Simulation summary

Calculations on the (110) surface of cubic HfTiMoCo (F-43m) (6.6 Å film) with HSE06 yield a work function of 4.4 eV.
With r2SCAN+SOC, we obtain for the (11-20) surface of rhombohedral LiSnS2 (R-3m) (9.4 Å film) a work function of 4.6 eV.
Calculations on the (110) surface of TiTa (P4/mmm) (8.2 Å film) with HSE03 yield a work function of 3.5 eV.
Calculations on the (100) surface of orthorhombic Pt2GeSn (Pmmn) (11.9 Å film) with PBEsol yield a work function of 4.7 eV.
Calculations on the (10-10) surface of trigonal Ru2Ir (P-3m1) (4.7 Å film) with v2-sregTM yield a work function of 5.2 eV.
Calculations on a film with its surfaces parallel to the (100) planes of PdCu3 (about 7 Å thick) with LDA yield a work function of 5.1 eV.
Calculations on the (110) surface of tetragonal Mg4AgIn5 (P4/mmm) (9.1 Å film) with PBEsol yield a work function of 4.0 eV.
With r2SCAN, we obtain for the (100) surface of tetragonal EuC2 (I4/mmm) (9.5 Å film) a work function of 3.2 eV.